Computed values

ωB97M-V//r2SCAN+rVV10 run on SiMe3(NHSiMe3) adsorbed on bare GaN(10-10), coverage 0.55 per nm², reacted: split into Si2C5H16N (on Ga and N) and CH3 (on Ga), 1 Si-C bond opened (remark: not checked against measurements; other products may be lower) finished: energy change on reactive adsorption of the gas-phase molecule (negative if exothermic) = -3.77 eV
LAK on r2SCAN geometries run on non-crystalline In-Ga oxide of metal composition In:Ga = 1:5, O atom (bonded to 2 In and 1 Ga; 3.91 Å from the defect) at an O vacancy (charge 0; the missing O was bonded to 3 Ga; nearest metals Ga at 1.5 Å, Ga at 2.0 Å, Ga at 2.1 Å, In at 3.5 Å and Ga at 3.7 Å) (remark: such values missed their lab check; a learned potential made the glass) finished: C_Q(¹⁷O) = 3.71 MHz
DFT-r2SCAN run on amorphous multicomponent oxide with In, Ga and Zn cations in a mole ratio of 10:1:1, O atom (neighbours In at 2.09 Å (which has 5 O), In at 2.13 Å (4 O), In at 2.14 Å (5 O), In at 2.43 Å (7 O); 2.78 Å from the defect) at an O vacancy (charge +1; the missing O was bonded to 2 In and 1 Ga; nearest metals In at 1.8 Å, In at 2.2 Å, Ga at 2.8 Å, In at 3.2 Å and In at 3.5 Å) (remark: a learned potential made the glass; it may ionize in a larger cell; this form is never the stable one in HSE06) finished: s-projected atomic spin population (PAW sphere) = 0.007 electrons, p contribution to the atom's net spin in its projector augmented-wave (PAW) sphere = 0.062 electrons
DFT-HSE06 run on α-Al2O3 (R-3c), C on O's site next to interstitial H, net spin 1 μB at charge +2 and 0 μB at charge +1, in a metastable form at charge +2 (remark: one charge is never the lowest (negative U)) finished: offset ΔQ of the potential energy curve minima for charge states +2 and +1 = 1.82 amu^½ Å, max. atomic displacement, +2/+1 = 0.46 Å
r2SCAN+rVV10 on rev-vdW-DF2 geometries run on bare Ni(111), ordered monolayer of the amine C18H39N (R-NH2 → RNH2*, R = octadecyl), 3.85 molecules per nm², 1 per cell (remark: not checked against measurements; uncertain by about 0.2 μB) finished: change in spin moment of the ferromagnetic slab upon adsorption = -0.3 μB per molecule
r2SCAN+rVV10 run on WCl5 adsorbed on bare Al(111), coverage 0.91 per nm², intact finished: deformation energy of the surface = 0.60 eV, ΔE_def of the adsorbate = 3.33 eV, E_int between the deformed adsorbate and surface = -6.83 eV, Ec^nl contribution to E_ads = -0.55 eV, ΔZPVE upon adsorption = 0.01 eV, highest adsorbate harmonic frequency = 350 cm^-1
DFT-r2SCAN run on CoSi₂ (Fm3̄m, No. 225), cleavage through a sheet of Ta on Co sites in the (111) plane, fluorite-type structure, 2.05 Ta per nm² or 1 per 4 primitive cells of the plane, neutral cell, cut between atomic planes 1.53 Å apart, with Si outermost on both sides, with Ta on the relaxed surface after cleaving finished: Bader charge on Ta = 0.96 e, minimum Ta-Si distance = 2.555 Å, height h_Ta above the highest host surface atom = -0.44 Å
r2SCAN+rVV10//rev-vdW-DF2 run on reaction Rh(C2H4)2(acac)* → Rh(CH3C(O)CHC(CH2)O)(C2H4)2* + H* on Rh(211) precovered with 11.2 B per nm², 1.78 nm² cell, acac: acetylacetonate (remark: the same calculation in rev-vdW-DF2 missed its lab check on clean surfaces' barriers; the slab's lower magnetic state isn't used) finished: activation energy from the adsorbed reactant = 0.64 eV, apparent activation energy relative to the gas-phase reactant = -2.65 eV
HSE06-D3(BJ)//r2SCAN+rVV10 with a ωB97M-V cluster correction run on diamond(111) bearing one F atom on each of its top C atoms, etch step (*C)3CF + HF(g) → (*C)2CF2 + *CH (HF breaking the C-C back bond), 0.88 nm² cell (remark: not checked against measurements) finished: reactant adsorption energy (negative if bound) = -0.07 eV, E(product) − E(separated reactants) = 8.20 eV
PW6B95-D3(BJ)//ωB97X-D3(BJ) run on gas-phase protonolysis of the Cp ligand of Rh(cod)Cp by PH₃, forming Rh(PH₂)(cod) and CpH, cod: 1,5-cyclooctadiene (remark: the same calculation in ωB97M-V missed its lab check on transition metals' reaction enthalpies) finished: ΔH_rxn at 298 K = 146.5 kJ mol⁻¹
DFT-PBEsol run on polar orthorhombic (Pca21) HfO2 with N on 3.12% of the anion sites and compensating vacancies on 1.56% of the O sites, (111) film at -2% biaxial strain, Hf32O61N2 cell, uniform polarization reversal with oxygen crossing the cation planes, through Pbcm (remark: the same calculation in r2SCAN+rVV10 missed its lab check; real films switch at far lower fields) finished: intrinsic coercive field from max. dE/dP along the path, forward switching = 20.1 MV/cm, intrinsic coercive field from the maximum slope of the switching path, backward = 20.3 MV/cm
DFT-r2SCAN run on C on O's site with added H near the interface of amorphous HfO2 on amorphous InGaZnO4, 6.7 Å into the amorphous InGaZnO4 from interface 1 (remark: one site in one model; the passivant doesn't stay bonded at the defect; this method missed its lab check) finished: length of the O-H bond, charge +7 = 0.993 Å, ν̃_harm(O-H), charge state +7 = 3169 cm^-1, anharmonic O–H stretching frequency, charge state +7 = 2841 cm^-1, O-D stretch frequency in the harmonic approximation, charge state +7 = 2307 cm^-1, anharmonic O-D stretch wavenumber at charge state +7 = 2135 cm^-1